First-principles data

HSE06+D3(BJ) predicts that ZrSn₃S₄Se₄ (P3m1) (remark: doubtful) has a directionally averaged hole effective mass (harmonic mean) of 1.232 mₑ.
r²SCAN predicts that KCsMg2As2 (P4mm) has a directionally averaged hole effective mass (harmonic mean) of 0.654 mₑ.
MS0 predicts that YAgTe₂ (Pmm2) (remark: doubtful) has a directionally averaged hole effective mass (harmonic mean) of 0.424 mₑ.
AM05 gives ZnHfN₂ (I4̄2d) (remark: doubtful) a directionally averaged hole effective mass (harmonic mean) of 1.365 mₑ.
mBEEF gives Al7P2AsSb4 (R3m) a directionally averaged hole effective mass (harmonic mean) of 0.281 mₑ.
r²SCAN predicts that K₄Se₃S (P3m1) has a directionally averaged hole effective mass (harmonic mean) of 1.010 mₑ.
N12 predicts that Cs3RbC4N4 (Fmm2) (remark: doubtful) has a directionally averaged hole effective mass (harmonic mean) of 3.006 mₑ.
r²SCAN gives Ba₂Ga₄TeSe₇ (Pm) a directionally averaged hole effective mass (harmonic mean) of 0.757 mₑ, a highest phonon frequency at q = 0 for the cell used in the calculation of 285.1 1/cm and a mixing energy relative to BaGa₂Te₄ and BaGa₂Se₄ in the Cccm structure of 7.680 meV/atom.
TASK predicts that CsNaS (R3̄m) (remark: doubtful) has a directionally averaged hole effective mass (harmonic mean) of 6.960 mₑ.
LDA predicts that Ca2SnTe3 (P-3m1) has a directionally averaged hole effective mass (harmonic mean) of 0.278 mₑ.
GGA-PBEsol predicts that Sr₃CaAu₂Sb₂ (P4̄m2) has a directionally averaged hole effective mass (harmonic mean) of 0.100 mₑ, a Hill shear modulus of 25.47 GPa, an E_VRH of 64.22 GPa, a highest phonon frequency at q = 0 for the cell used in the calculation of 175.3 1/cm, a mixing energy relative to Sr₂AuSb and Ca₂AuSb in the Fm3̄m structure of 8.285 meV/atom and an isotropic Poisson ratio (VRH) of 0.261.
PBEsol+D3(BJ) predicts that RbAuO₂ (C2/m) has a directionally averaged hole effective mass (harmonic mean) of 1.426 mₑ.
SOGGA gives LaLuO3 (P-6m2) a directionally averaged hole effective mass (harmonic mean) of 1.739 mₑ, a Hill shear modulus of 39.65 GPa, an E_VRH of 106.3 GPa, an elastic tensor component C11 of 144.2 GPa and an elastic tensor component C12 of 94.68 GPa.
r²SCAN gives CsScTe₂ (R3m) (remark: doubtful) a directionally averaged hole effective mass (harmonic mean) of 0.369 mₑ.
LDA gives PbCd3Se4 (I-42m) a directionally averaged hole effective mass (harmonic mean) of 0.791 mₑ.
MS1 predicts that ZnCd₃Te₃S (Cm) has a directionally averaged hole effective mass (harmonic mean) of 0.218 mₑ.
r²SCAN gives CaHOAt (C2/m) a directionally averaged hole effective mass (harmonic mean) of 0.727 mₑ.
r²SCAN predicts that MgCN₂ (R3̄m) has a directionally averaged hole effective mass (harmonic mean) of 1.168 mₑ.
r²SCAN predicts that LiSrCuCl₅F (P1) (remark: doubtful) has a directionally averaged hole effective mass (harmonic mean) of 1.559 mₑ.
LDA predicts that Sc2O2Se (P-3m1) has a directionally averaged hole effective mass (harmonic mean) of 0.468 mₑ.
r²SCAN gives PbGeSi2O8 (Immm) a directionally averaged hole effective mass (harmonic mean) of 1.445 mₑ, a Hill shear modulus of 119.8 GPa, an E_VRH of 308.5 GPa, an isotropic Poisson ratio (VRH) of 0.288 and a polycrystalline longitudinal sound velocity of 7.778 km s⁻¹.
mBJ predicts that CaMg₂S₃ (P3̄m1) has a directionally averaged hole effective mass (harmonic mean) of 0.661 mₑ.
OFR2 gives AlPS4 (I-4) (remark: doubtful) a directionally averaged hole effective mass (harmonic mean) of 0.967 mₑ.
GGA-PBEsol predicts that Cs3Li3Bi2 (R-3m) (remark: doubtful) has a directionally averaged hole effective mass (harmonic mean) of 1.155 mₑ.
LMBJ predicts that LiBaSb (P4/nmm) has a directionally averaged hole effective mass (harmonic mean) of 0.291 mₑ.
GGA-PBEsol predicts that BaLa₂TiO₆ (R3) has a directionally averaged hole effective mass (harmonic mean) of 1.615 mₑ, a Hill shear modulus of 33.50 GPa, an E_VRH of 90.14 GPa, an elastic tensor component C11 of 203.1 GPa and an elastic tensor component C12 of 121.7 GPa.
rev-vdW-DF2 gives InAl₃AsSb₃ (Amm2) (remark: doubtful: the gap is so narrow that the bands may be inverted) a directionally averaged hole effective mass (harmonic mean) of 0.091 mₑ.
TASK predicts that MgPbHg₂S₄ (I4̄2m) has a directionally averaged hole effective mass (harmonic mean) of 0.867 mₑ.
LDA gives Li₂GeN₂ (I4/mmm) a directionally averaged hole effective mass (harmonic mean) of 1.073 mₑ.
r²SCAN gives Al3BP3N (Pmm2) a directionally averaged hole effective mass (harmonic mean) of 0.541 mₑ.
LDA gives Ga₄PAsSb₂ (I4̄) a directionally averaged hole effective mass (harmonic mean) of 0.085 mₑ.
GGA-PBEsol predicts that K₂SCl₆ (C2/m) (remark: doubtful) has a directionally averaged hole effective mass (harmonic mean) of 1.860 mₑ.